Computed values

| crystal | symmetry | system | theory | surface energy γ [J/m²] |
|---|---|---|---|---|
| Bi1 La1 O2 Se1 | P21/m, no. 11 | (010) slab, 8.1-Å-thick slab | HSE06 | 0.54 |